DFT results

BaInGaTe4 (P-42m) by MACE-MPA-0 (machine-learned potential) → bulk modulus K 17 GPa
L21 Ru2VSi, at 7.5 GPa by LAK (remark: not the ground state) → mean atomic volume 12.9 Å³ per atom
Ag2CaGe2 (I4/mmm), -1% uniaxial strain along [110] by r2SCAN → theoretical energy gap 0.00 eV
Tl4SbBi3 (P-43m), on the lattice of In4SbBi3 by PBEsol (remark: without LO-TO splitting) → ω_max(Γ) 145 cm^-1
Hf2VTiN4 (Pmm2) by PBEsol+SOC → mean density of states in a window of roughly ±0.2 eV centred on EF 0.485 states/eV per atom, maximum spin magnetic moment on a single atom 0.783 μB, largest single-atom μ_orb (magnitude) 0.019 μB
Ba2Ag2S2Se (C2/m), +1.5% biaxial strain in the (001) plane by HSE06 → theoretical energy gap 1.99 eV
Sn2Ge3SeTe4 (Imm2) by r2SCAN+rVV10 → formation energy per atom -0.13 eV atom⁻¹
Ni2ZrP2 (I4/mmm), +1% biaxial strain in the (100) plane by HSE06 (remark: without LO-TO splitting) → ω_max(Γ) 470 cm^-1
Au4Ag4Ge (I4/mmm) by LDA (remark: doubtful) → mean density of states in a window of roughly ±0.2 eV centred on EF 0.270 states/eV per atom
Hg4PbS5 (Imm2) by MACE-MPA-0 (machine-learned potential) → bulk modulus K 40 GPa
Nb3TaC2P2 (P3m1) by r2SCAN → cell parameter a 3.302 Å, c lattice constant 11.53 Å, mass per unit volume 8.320 g/cm³, nearest-neighbor distance averaged over all atoms 2.310 Å
Pb2Sb2O4BrCl (Amm2) by PBEsol → transverse elastic wave velocity in the polycrystal 1.888 km/s, Debye temperature derived from elastic moduli 235.3 K
HgPb2ZnS4 (P-42m) by HSE06 → mean atomic volume 28.7 Å³ per atom
In2AgSr (R3m) by PET-OMAD-S (machine-learned potential) (remark: without LO-TO splitting) → ω_max(Γ) 158 cm^-1
PdAuCa2 (P4/mmm) by PET-OMAD-S (machine-learned potential) → formation energy per atom -0.68 eV atom⁻¹
Mo2CGe (R3m), on the lattice of V2CGe by HSE12 → mean density of states in a window of roughly ±0.2 eV centred on EF 0.392 states/eV per atom, Fermi velocity averaged over the Fermi surface 6.549 10⁵ m/s